Calculations on the point defect Ta_Al in nickel aluminum oxide (NiAl₂O₄) (I4₁/amd, tetragonal) (1 of 8 replaced) with TM yield a density of electronic states g(E) within roughly 0.4 eV on either side of the Fermi level of 0.197 states/eV per atom, a near-EF spin polarization of -99.45 %, a total spin moment ms of the cell of 6 Bohr magnetons and a maximum local spin moment of 1.485 Bohr magnetons.